Crystal & Symmetry & Case & Functional & Remark & Result \\
\hline
GaInSeTe & R3m & -2.4% biaxial strain parallel to (0001) & PBE+D3(BJ) & - & strain energy per atom 9.258 meV atom⁻¹; mean in-plane stress σ∥ (positive = tensile) -2.127 GPa \\
GaAl6SbAs6 & Cm & - & AM05 & doubtful & hole effective mass (harmonic mean over directions) 0.229 m0 \\